{"formula": "trigonal ScYN2", "sg": "P-3m1, #164", "xc": "HSE", "theoretical smallest valence-to-conduction band gap at the same k-point [eV]": 1.657}
{"formula": "trigonal CdHg5Te6", "sg": "P3m1, #156", "xc": "HSE12", "theoretical smallest valence-to-conduction band gap at the same k-point [eV]": 0.324}